Q: What does r2SCAN on r2SCAN+rVV10 geometries give for a C atom (bonded to 3 H and C; 1.8 Å above the adsorbate-free surface's top heavy atom) of intact adsorbed Ti(OiPr)4 on bare (0001) β-Si₃N₄ (surface concentration Γ = 0.67 nm⁻²) (remark: the surface is metastable, as it has a lower form)?
A: The C Bader charge (ground state) is -0.16 e, the final-state Bader charge of C, including the core-hole charge is -1.19 e and the Bader electrons gained by the adsorbate upon core-hole creation (overestimates the charge transfer) is 0.20.

Q: What does r2SCAN on r2SCAN+rVV10 geometries give for a C atom (in C11H19O2; bonded to H and 2 C) of reacted 2,2,6,6-tetramethyl-3,5-heptanedione (enol) (split into C11H19O2 (on Cu) and H (on O)) on clean (111) surface of Cu₂O (surface concentration Γ = 0.81 nm⁻²) (remark: another termination may be more stable; the surface is metastable, as it has a lower form; includes a rearrangement of the slab; other products may be lower; less sure, as electrons probably drifted into a level that the hole pulls down)?
A: The final-state Bader charge of C, including the core-hole charge is -1.27 e and the Bader electrons gained by the adsorbate upon core-hole creation (overestimates the charge transfer) is 0.26.

Task: estimate the r2SCAN on r2SCAN+rVV10 geometries result for a C atom (in C6O6W; bonded to O and W, and to N of the surface) of reacted W(CO)6 (turned into C6H2NO6W (with NH2 from the slab, on Hf)) on aminated m-HfO₂(001) (3.8 μ-NH₂ nm⁻², 3.8 μ-OH nm⁻²) (surface concentration Γ = 0.95 nm⁻²) (remark: the surface is metastable, as it has a lower form; other products may be lower; less sure, as electrons probably drifted into a level that the hole pulls down).
Answer: final-state Bader charge of C, including the core-hole charge 0.16 e and Bader electrons gained by the adsorbate upon core-hole creation (overestimates the charge transfer) 0.86

Q: What does r2SCAN on r2SCAN+rVV10 geometries give for a C atom (in C2H5Ga; bonded to 3 H and C) of reacted GaEt3 (split into C2H5Ga (on Ta), C2H5 (on Ta), C2H4 (on Ta) and H (on Ta)) on adsorbate-free Ta(110) (surface concentration Γ = 0.81 nm⁻²) (remark: other products may be lower; the hole is probably overscreened in this small cell; a charge-transfer final state, so the main line may lie higher)?
A: The final-state Bader charge of C, including the core-hole charge is -1.11 e and the Bader electrons gained by the adsorbate upon core-hole creation (overestimates the charge transfer) is 0.74.

Task: estimate the r2SCAN on r2SCAN+rVV10 geometries result for a C atom (in CO; bonded to O, and to 3 Pt of the surface) of the adsorbed product of the step CCTBA → CO* + C11H10Co2O5* (CCTBA dissociates at its Co-C bond) on adsorbate-free Pt(111) (surface concentration Γ = 0.94 nm⁻²) (remark: the program warned about the relaxation's electronic state; the product may have lower forms).
Answer: C Bader charge (ground state) 0.90 e, final-state Bader charge of C, including the core-hole charge 0.15 e and Bader electrons gained by the adsorbate upon core-hole creation (overestimates the charge transfer) 1.20

Task: estimate the r2SCAN on r2SCAN+rVV10 geometries result for a C atom (in C7H11NZr; bonded to 3 H and N; one of 2 alike) of the adsorbed product of the step O-H* + O-Zr(C5H5)(NMe2)2* → (O)2Zr(C5H5)(NMe2)* + HNMe2 (earlier: ZrCp(NMe2)3 binds at O-H and loses NMe2 as HNMe2) on hydroxylated monoclinic ZrO₂(1̄11) surface (4.5 bridging OH/nm²) (surface concentration Γ = 0.75 nm⁻²) (remark: the product may have lower forms).
Answer: C Bader charge (ground state) 0.31 e, final-state Bader charge of C, including the core-hole charge -0.79 e, Bader electrons gained by the adsorbate upon core-hole creation (overestimates the charge transfer) 0.17 and CLS_max − CLS_min for C 1s over like atoms (initial state) 0.31 eV

Task: estimate the r2SCAN on r2SCAN+rVV10 geometries result for a C atom (in C2H5Zn; bonded to 2 H, C and Zn) of the adsorbed product of the step C-H* + ZnEt2 → C-ZnEt* + C2H6 on monolayer-H-terminated diamond(111) (one H per top C) (surface concentration Γ = 1.14 nm⁻²) (remark: the product may have lower forms).
Answer: C Bader charge (ground state) -0.32 e, final-state Bader charge of C, including the core-hole charge -1.13 e and Bader electrons gained by the adsorbate upon core-hole creation (overestimates the charge transfer) 0.30

Task: estimate the r2SCAN on r2SCAN+rVV10 geometries result for a C atom (bonded to 3 H and C; one of 12 alike) of intact adsorbed Hf(OtBu)4 on Ru(0001)-p(2×2)-O (θ = 1/4, hcp sites) (surface concentration Γ = 0.57 nm⁻²) (remark: a bond of the surface opens).
Answer: C Bader charge (ground state) 0.01 e, final-state Bader charge of C, including the core-hole charge -1.07 e, Bader electrons gained by the adsorbate upon core-hole creation (overestimates the charge transfer) 0.37 and CLS_max − CLS_min for C 1s over like atoms (initial state) 0.68 eV

Task: estimate the r2SCAN on r2SCAN+rVV10 geometries result for a C atom (in C5H5; bonded to 2 H and 2 C) of reacted MgCp2 (turned into C10H10ClMg (with Cl from the slab, on Cl and Si)) on Si0.5Ge0.5(100)-(2×1), with one Cl on each dimer atom (coverage 0.82 per nm²) (remark: one random arrangement of the alloy; other products may be lower).
Answer: C Bader charge (ground state) -0.04 e, final-state Bader charge of C, including the core-hole charge -1.14 e and Bader electrons gained by the adsorbate upon core-hole creation (overestimates the charge transfer) 0.21

Task: estimate the r2SCAN on r2SCAN+rVV10 geometries result for a C atom (in C5H14OSbSiTe; bonded to 3 H and C) of the adsorbed product of the step O-Sb(OEt)2* + Te(SiMe3)2 → O-Sb(OEt)(Te(SiMe3))* + SiMe3(OEt) (earlier: Sb(OEt)3 binds at O-H and loses OEt as EtOH) on (101)-oriented α-cristobalite SiO₂ with a single-silanol surface concentration of 4.9 × 10¹⁴ cm⁻² (surface concentration Γ = 0.61 nm⁻²) (remark: the product may have lower forms).
Answer: C Bader charge (ground state) 0.07 e

Task: estimate the r2SCAN on r2SCAN+rVV10 geometries result for a C atom (in C2H5Ga; bonded to 2 H, C and Ga) of reacted GaEt3 (split into C2H5Ga (on Pd) and 2 × C2H5 (on Pd)) on adsorbate-free Pd(111) (surface concentration Γ = 0.95 nm⁻²) (remark: other products may be lower).
Answer: C Bader charge (ground state) -0.36 e, final-state Bader charge of C, including the core-hole charge -1.15 e and Bader electrons gained by the adsorbate upon core-hole creation (overestimates the charge transfer) 0.81

Task: estimate the r2SCAN on r2SCAN+rVV10 geometries result for a C atom (bonded to 3 H and Al, and to Al of the surface) of intact adsorbed AlMe3 on bare a-Al₂O₃ surface (surface concentration Γ = 0.90 nm⁻²) (remark: one small patch, and a learned potential made the glass; at best metastable, as a reacted form is lower).
Answer: C Bader charge (ground state) -0.87 e, final-state Bader charge of C, including the core-hole charge -1.43 e and Bader electrons gained by the adsorbate upon core-hole creation (overestimates the charge transfer) 0.13

Task: estimate the r2SCAN on r2SCAN+rVV10 geometries result for a C atom (in C4H13N2Si; bonded to 3 H and N; one of 4 alike) of the adsorbed product of the step O-H* + SiH(NMe2)3 → O-SiH(NMe2)2* + HNMe2 on hydroxylated wurtzite ZnO(10-10), with 3.0 terminal OH, 3.0 bridging OH and 3.0 H2O per nm² (coverage 0.75 per nm²) (remark: the product may have lower forms).
Answer: C Bader charge (ground state) 0.47 e, final-state Bader charge of C, including the core-hole charge -0.73 e, Bader electrons gained by the adsorbate upon core-hole creation (overestimates the charge transfer) 0.08 and CLS_max − CLS_min for C 1s over like atoms (initial state) 0.21 eV

Task: estimate the r2SCAN on r2SCAN+rVV10 geometries result for a C atom (in C4H12HfN2; bonded to 3 H and N; one of 4 alike) of the adsorbed product of the step O-H* + O-Hf(NMe2)3* → (O)2Hf(NMe2)2* + HNMe2 (earlier: Hf(NMe2)4 binds at O-H and loses NMe2 as HNMe2) on InGaZnO₄ (amorphous, 6.9 surface OH per nm²) (surface concentration Γ = 0.86 nm⁻²) (remark: one small patch, and a learned potential made the glass; the surface is metastable, as it has a lower form; the product may have lower forms).
Answer: C Bader charge (ground state) 0.31 e, final-state Bader charge of C, including the core-hole charge -0.75 e, Bader electrons gained by the adsorbate upon core-hole creation (overestimates the charge transfer) 0.16 and CLS_max − CLS_min for C 1s over like atoms (initial state) 0.27 eV

Q: What does r2SCAN on r2SCAN+rVV10 geometries give for a C atom (bonded to 2 H and 2 C) of intact adsorbed EtCOOH on 0.25 ML O(fcc)/Ir(111)-(2×2) (surface concentration Γ = 0.98 nm⁻²) (remark: at best metastable, as a reacted form is lower; the hole is probably overscreened in this small cell)?
A: The final-state Bader charge of C, including the core-hole charge is -1.07 e and the Bader electrons gained by the adsorbate upon core-hole creation (overestimates the charge transfer) is 0.37.

Task: estimate the r2SCAN on r2SCAN+rVV10 geometries result for a C atom (in C4H10AlO; bonded to 3 H and C; one of 2 alike) of the adsorbed product of the step AlMe2(OiPr) → AlMe(OiPr)* + Me* on clean (100) surface of TiN (surface concentration Γ = 0.86 nm⁻²) (remark: the program warned about the relaxation's electronic state; the product may have lower forms).
Answer: C Bader charge (ground state) 0.08 e and CLS_max − CLS_min for C 1s over like atoms (initial state) 0.06 eV

Task: estimate the r²SCAN result for a complex of a substitutional carbon impurity at the oxygen site and lithium at an interstitial site in monoclinic gallium oxide (charge -1, on the O site with 4 Ga at 1.87 to 2.07 Å, atom: C with 4 Ga at 1.89 to 1.98 Å and 1 Li at 2.21 Å, part of the defect).
Answer: net Bader charge on C in the ground state -1.58 e

Task: estimate the r2SCAN on r2SCAN+rVV10 geometries result for a C atom (bonded to 3 H and C) of intact adsorbed MeCHO on amorphous Si₂N₂O terminated with 1.7 NH₂, 3.4 OH and 3.4 NH per nm² (surface concentration Γ = 0.85 nm⁻²) (remark: one small patch, and a learned potential made the glass; the surface is metastable, as it has a lower form; at best metastable, as a reacted form is lower).
Answer: C Bader charge (ground state) 0.00 e, final-state Bader charge of C, including the core-hole charge -1.11 e and Bader electrons gained by the adsorbate upon core-hole creation (overestimates the charge transfer) 0.21

Q: What does r2SCAN on r2SCAN+rVV10 geometries give for a C atom (bonded to 3 H and O; one of 4 alike) of intact adsorbed Ti(OMe)4 on uncovered (111) face of CoSi₂ with a terminal silicon–cobalt–silicon trilayer (surface concentration Γ = 0.91 nm⁻²)?
A: The C Bader charge (ground state) is 0.41 e, the final-state Bader charge of C, including the core-hole charge is -0.65 e, the Bader electrons gained by the adsorbate upon core-hole creation (overestimates the charge transfer) is 0.58 and the CLS_max − CLS_min for C 1s over like atoms (initial state) is 0.14 eV.

Q: What does r2SCAN on r2SCAN+rVV10 geometries give for a C atom (bonded to 2 H and 2 C; one of 2 alike) of intact adsorbed BuNH2 on adsorbate-free Co(0001) (surface concentration Γ = 1.19 nm⁻²)?
A: The C Bader charge (ground state) is 0.07 e and the CLS_max − CLS_min for C 1s over like atoms (initial state) is 0.09 eV.

Q: What does r2SCAN on r2SCAN+rVV10 geometries give for a C atom (in C5HF6O2; bonded to 3 F and C; one of 2 alike) of reacted hexafluoroacetylacetone (enol) (split into C5HF6O2 (on Ti) and H (on O)) on bare rutile TiO2(110) (coverage 0.87 per nm²) (remark: other products may be lower)?
A: The C Bader charge (ground state) is 1.88 e, the final-state Bader charge of C, including the core-hole charge is 0.91 e and the Bader electrons gained by the adsorbate upon core-hole creation (overestimates the charge transfer) is 0.15.

Task: estimate the r²SCAN result for a complex of a substitutional carbon impurity at the nitrogen site and a substitutional carbon impurity at the nitrogen site in aluminum nitride (charge 0, atom: C with 4 Al at 1.94 to 2.13 Å, part of the defect).
Answer: net Bader charge on C in the ground state -2.33 e

Q: What does r2SCAN on r2SCAN+rVV10 geometries give for a C atom (in C5H3F6O2; bonded to 2 C and O) of reacted hexafluoroacetylacetone (enol) (turned into C5H3F6O2 (with H from the slab, on Si)) on Si(110) slab with every first-layer Si singly terminated by H (surface concentration Γ = 0.80 nm⁻²) (remark: other products may be lower; less sure, as electrons probably drifted into a level that the hole pulls down)?
A: The final-state Bader charge of C, including the core-hole charge is -0.53 e and the Bader electrons gained by the adsorbate upon core-hole creation (overestimates the charge transfer) is 0.13.